DFT results

GaCdAgTe3 (C2221) / an optimally tuned hybrid with spin-orbit coupling / calculated energy gap: 1.3 eV